{"compound": "Mg2ZnCd3O6", "space_group": "P1", "method": "LDA", "remark": "doubtful: it includes the strain energy of another functional's geometry", "alloy formation enthalpy from the Cc parent compounds MgZn2O3 and MgCd2O3 [meV per atom]": 10.13}